DFT results

At the r2SCAN meta-GGA level, ordered IrSn$_{0.5}$Ge$_{0.5}$ (Pbcm) (2 + 2 superlattice) shows a mean distance from Ge to its 6 nearest neighbours of 2.504 Å.
According to DFT (PBEsol), SnGeO4 (Pmma) (2 + 2 superlattice) has a mean distance from Ge to its 6 nearest neighbours of 1.931 Å.